| formula | space group | theory | ε∞ |
|---|---|---|---|
| TlPbPS4 | Pnma | r2SCAN | 6.69 |